Calculated properties

According to PBEsol on HSE06 geometries, Al on La's site next to a vacancy of O in hexagonal La2O3 (P-3m1) (charge -2, spin 1, on the O site with 4 La at a mean 2.39 Å, about C1 symmetry, nucleus: La with 7 O at 2.31 to 2.75 Å, 8.73 Å from the atom with the most spin) (remark: hardly checked against measurements for such a metal; the ground state is unsure; probably depends on the cell's size; the orbital term is left out, and may be large; the isotropic part lacks core polarization) has a ¹³⁹La isotropic hyperfine coupling constant of 13.6 MHz and a ¹³⁹La dipolar hyperfine term A<sub>dip</sub> (A∥ = A<sub>iso</sub> + 2A_dip) of -0.29 MHz.